Computed values

Calculations on the ligand transfer F* + AlCl3 → Cl* + AlFCl2, which hands Cl to a top In atom (originally bonded to 6 F) on InF3(01-12) (1.17 nm² cell) with r²SCAN+rVV10 yield a Cl-In distance at the transition state (a bond that the reaction forms) of 2.36 Å, a Al-F distance at the transition state (a bond that the reaction forms) of 1.77 Å, a Al-Cl distance at the transition state (a bond that the reaction breaks) of 3.02 Å, a F-In distance at the transition state (a bond that the reaction breaks, shorter of two) of 2.23 Å, a F-In distance at the transition state (a bond that the reaction breaks, longer of two) of 2.68 Å and a lower bound on the transition state's imaginary frequency of 66 cm-1.